Calculated properties

Crystal, System, Method, Remark, Result
"In-Ga-Zn oxide (amorphous, 2:1:3 metal atomic ratio)", "O atom (of a hydroxyl; neighbours Ga at 2.04 Å (which has 5 O), Zn at 2.17 Å (6 O), In at 2.36 Å (5 O); H at 0.972 Å; 0.97 Å from the defect) at interstitial H (charge +1; as a hydroxyl; nearest metals Ga at 2.5 Å, In at 2.5 Å, Ga at 2.8 Å, Zn at 2.9 Å and In at 2.9 Å), broadening width 1 eV, energies corrected to reproduce the experimental peak in ZnO", r²SCAN with a full core hole, not checked against measurements; a learned potential made the glass, O K-edge absorption cross section at the 1st of 3 peaks 1.08 Mb; O K-edge XAS peak cross-section (peak 2 of 3) 1.35 Mb; maximum cross-section of the 3rd of 3 peaks in the O K-edge absorption spectrum 0.67 Mb
underdense amorphous InGaZnO₄ of density 4.75 g/cm³, "O atom (neighbours Ga at 1.82 Å (which has 4 O), Ga at 1.83 Å (4 O); 3.11 Å from the defect) at an O vacancy (charge 0; the missing O was bonded to 2 In, 1 Ga and 1 Zn; nearest metals Ga at 2.0 Å, Zn at 2.5 Å, In at 2.6 Å, In at 2.9 Å and Zn at 3.3 Å), broadening width 1 eV, energies corrected to reproduce the experimental peak in ZnO", r²SCAN with a full core hole, not checked against measurements; a learned potential made the glass, O K-edge absorption cross section at the 1st of 2 peaks 1.05 Mb; O K-edge XAS peak cross-section (peak 2 of 2) 0.48 Mb
amorphous oxide of Ga and Zn in the atomic ratio 1:1, "O atom (of a hydroxyl; neighbours Ga at 1.88 Å (which has 4 O), Zn at 1.94 Å (4 O); H at 0.981 Å; 0.98 Å from the defect) at interstitial H (charge +1; as a hydroxyl; nearest metals Zn at 2.3 Å, Zn at 2.3 Å, Ga at 2.4 Å, Zn at 2.5 Å and Ga at 3.0 Å), broadening width 1 eV, energies corrected to reproduce the experimental peak in ZnO", r²SCAN with a full core hole, not checked against measurements; a learned potential made the glass, O K-edge absorption cross section at the 1st of 2 peaks 1.48 Mb; O K-edge XAS peak cross-section (peak 2 of 2) 0.39 Mb
amorphous oxide of In and Zn in the atomic ratio 2:1, "O atom (neighbours Zn at 1.92 Å (which has 4 O), Zn at 1.93 Å (4 O), Zn at 1.95 Å (4 O), Zn at 1.99 Å (4 O)), undefected host, quenched structure no. 3, broadening width 1 eV, energies corrected to reproduce the experimental peak in ZnO", r²SCAN with a full core hole, not checked against measurements; a learned potential made the glass, σ_abs at the only O K-edge peak 1.50 Mb
"In-Ga-Zn oxide (amorphous, 3:2:1 metal atomic ratio)", "mean spectrum of 8 random O atoms, undefected host, quenched structure no. 8, broadening width 1 eV, energies corrected to reproduce the experimental peak in ZnO", r²SCAN with half a core hole, not checked against measurements; a learned potential made the glass, σ_abs at the only O K-edge peak 1.02 Mb
"In-Ga-Zn oxide (amorphous, 2:3:1 metal atomic ratio)", "O atom (neighbours Ga at 1.85 Å (which has 5 O), Ga at 1.87 Å (5 O), In at 2.21 Å (5 O)), undefected host, quenched structure no. 8, broadening width 1 eV, energies corrected to reproduce the experimental peak in ZnO", r²SCAN with half a core hole, not checked against measurements; a learned potential made the glass, O K-edge absorption cross section at the 1st of 3 peaks 0.86 Mb; O K-edge XAS peak cross-section (peak 2 of 3) 1.61 Mb; maximum cross-section of the 3rd of 3 peaks in the O K-edge absorption spectrum 0.36 Mb
amorphous oxide of In and Zn in the atomic ratio 1:1, "O atom (neighbours Zn at 1.93 Å (which has 4 O), Zn at 1.97 Å (4 O), In at 2.11 Å (6 O), Zn at 2.11 Å (4 O)), undefected host, quenched structure no. 5, broadening width 1 eV, energies corrected to reproduce the experimental peak in ZnO", r²SCAN with a full core hole, not checked against measurements; a learned potential made the glass, σ_abs at the only O K-edge peak 1.05 Mb
"In-Ga-Zn oxide (amorphous, 5:1:3 metal atomic ratio)", "O atom (neighbours Zn at 2.00 Å (which has 4 O), In at 2.18 Å (6 O), In at 2.22 Å (6 O), In at 2.25 Å (5 O)), undefected host, quenched structure no. 5, broadening width 1 eV, energies corrected to reproduce the experimental peak in ZnO", LAK with a full core hole on r²SCAN geometries, not checked against measurements; a learned potential made the glass, O K-edge absorption cross section at the 1st of 2 peaks 0.78 Mb; O K-edge XAS peak cross-section (peak 2 of 2) 0.96 Mb
amorphous In-Ga-Zn oxide (In:Ga:Zn = 1:1:2), "O atom (neighbours Zn at 1.82 Å (which has 4 O), Zn at 1.91 Å (4 O), In at 2.14 Å (6 O)), defect-free, quenched sample 8, 1 eV broadening, energy scale calibrated to ZnO's measured peak", LAK with a full core hole on r²SCAN geometries, not checked against measurements; a learned potential made the glass, O K-edge absorption cross section at the 1st of 6 peaks 0.86 Mb; O K-edge XAS peak cross-section (peak 2 of 6) 0.77 Mb; maximum cross-section of the 3rd of 6 peaks in the O K-edge absorption spectrum 0.92 Mb; photoabsorption cross-section σ at O K-edge peak 4 of 6 0.52 Mb; photoabsorption cross-section σ at O K-edge peak 5 of 6 0.39 Mb; photoabsorption cross-section σ at O K-edge peak 6 of 6 0.45 Mb
amorphous oxide of In and Zn in the atomic ratio 5:1, "O atom (neighbours Zn at 1.94 Å (which has 4 O), In at 2.02 Å (6 O), In at 2.08 Å (6 O)), undefected host, quenched structure no. 3, broadening width 1 eV, energies corrected to reproduce the experimental peak in ZnO", r²SCAN with half a core hole, not checked against measurements; a learned potential made the glass, O K-edge absorption cross section at the 1st of 3 peaks 0.87 Mb; O K-edge XAS peak cross-section (peak 2 of 3) 0.87 Mb; maximum cross-section of the 3rd of 3 peaks in the O K-edge absorption spectrum 0.45 Mb
amorphous oxide of Ga and Zn in the atomic ratio 1:5, "O atom (neighbours Zn at 1.88 Å (which has 4 O), Zn at 1.95 Å (4 O), Zn at 1.97 Å (4 O), Zn at 2.34 Å (5 O)), undefected host, quenched structure no. 2, broadening width 1 eV, energies corrected to reproduce the experimental peak in ZnO", r²SCAN with a full core hole, not checked against measurements; a learned potential made the glass, O K-edge absorption cross section at the 1st of 3 peaks 1.10 Mb; O K-edge XAS peak cross-section (peak 2 of 3) 0.93 Mb; maximum cross-section of the 3rd of 3 peaks in the O K-edge absorption spectrum 0.43 Mb
"In-Ga-Zn oxide (amorphous, 1:4:1 metal atomic ratio)", "O atom (neighbours Ga at 1.83 Å (which has 4 O), Ga at 1.88 Å (5 O), Ga at 1.95 Å (5 O)), undefected host, quenched structure no. 4, broadening width 1 eV, energies corrected to reproduce the experimental peak in ZnO", r²SCAN with half a core hole, not checked against measurements; a learned potential made the glass, O K-edge absorption cross section at the 1st of 2 peaks 0.74 Mb; O K-edge XAS peak cross-section (peak 2 of 2) 1.03 Mb
amorphous In-Zn oxide (In:Zn = 1:2), "O atom (of a hydroxyl; neighbours Zn at 2.07 Å (which has 5 O), Zn at 2.13 Å (4 O), In at 2.36 Å (6 O); H at 0.968 Å; 0.97 Å from the defect) at interstitial H (charge +1; as a hydroxyl; nearest metals Zn at 2.5 Å, Zn at 2.5 Å, Zn at 2.7 Å, Zn at 2.7 Å and In at 2.8 Å), 1 eV broadening, energy scale calibrated to ZnO's measured peak", LAK with a full core hole on r²SCAN geometries, not checked against measurements; a learned potential made the glass, O K-edge absorption cross section at the 1st of 4 peaks 0.96 Mb; O K-edge XAS peak cross-section (peak 2 of 4) 1.00 Mb; maximum cross-section of the 3rd of 4 peaks in the O K-edge absorption spectrum 0.79 Mb; photoabsorption cross-section σ at O K-edge peak 4 of 4 0.42 Mb
"In-Ga-Zn oxide (amorphous, 2:1:2 metal atomic ratio)", "O atom (of a hydroxyl; neighbours Zn at 1.99 Å (which has 4 O), Ga at 2.05 Å (6 O), Zn at 2.08 Å (5 O); H at 0.969 Å; 0.97 Å from the defect) at interstitial H (charge +1; as a hydroxyl; nearest metals Zn at 2.3 Å, Ga at 2.5 Å, Zn at 2.5 Å, In at 2.7 Å and Ga at 2.9 Å), broadening width 1 eV, energies corrected to reproduce the experimental peak in ZnO", r²SCAN with half a core hole, not checked against measurements; a learned potential made the glass, O K-edge absorption cross section at the 1st of 2 peaks 1.26 Mb; O K-edge XAS peak cross-section (peak 2 of 2) 1.03 Mb
amorphous Ga-Zn oxide (Ga:Zn = 2:1), "O atom (neighbours Ga at 1.87 Å (which has 5 O), Zn at 1.89 Å (4 O), Zn at 1.91 Å (4 O)), defect-free, quenched sample 5, 1 eV broadening, energy scale calibrated to ZnO's measured peak", r²SCAN with a full core hole, not checked against measurements; a learned potential made the glass, O K-edge absorption cross section at the 1st of 5 peaks 0.90 Mb; O K-edge XAS peak cross-section (peak 2 of 5) 0.92 Mb; maximum cross-section of the 3rd of 5 peaks in the O K-edge absorption spectrum 0.52 Mb; photoabsorption cross-section σ at O K-edge peak 4 of 5 0.45 Mb; photoabsorption cross-section σ at O K-edge peak 5 of 5 0.38 Mb
Ga₂O₃ in the amorphous phase, "O atom (neighbours Ga at 1.78 Å (which has 4 O), Ga at 1.83 Å (5 O)), undefected host, quenched structure no. 7, broadening width 1 eV, energies corrected to reproduce the experimental peak in ZnO", r²SCAN with a full core hole, not checked against measurements; a learned potential made the glass, O K-edge absorption cross section at the 1st of 3 peaks 1.17 Mb; O K-edge XAS peak cross-section (peak 2 of 3) 0.89 Mb; maximum cross-section of the 3rd of 3 peaks in the O K-edge absorption spectrum 0.61 Mb